DFT results

- O diffusion into the Si-terminated C49-TiSi2(021) surface, axes a < c < b, the most weakly bound atom of an adsorbed layer of 9.8 O atoms/nm² (8 per cell), with the others left on the surface, from its most stable site up to 2.37 Å deep to that 2.37 to 4.73 Å deep: BEEF-vdW + harmonic transition-state theory on rescaled rev-vdW-DF2 geometries and vibrations (remark: not checked against measurements; the real surface would probably be partly covered by its own adatoms; the layer reconstructs the surface, and other reconstructions may be lower; a whole plane shifted sideways, so it may depend on the slab's size; metastable, as a structure with another adatom moved lies over 1 eV lower) log10 of the rate constant in s⁻¹ (200 °C) -5.6, log10 of the rate constant in s⁻¹ (300 °C) -2.3, log10 of the rate constant in s⁻¹ (400 °C) 0.0